Calculated properties

We ran LDA on ScPbPI2 (No. 187) and found that its directional harmonic mean hole mass ⟨1/m_h*⟩⁻¹ is 0.902 m_0. We ran r2SCAN+rVV10 on SiC (P63/mmc) and found that its DOS within ~0.2 eV of E_F is 0.082 states/eV per atom.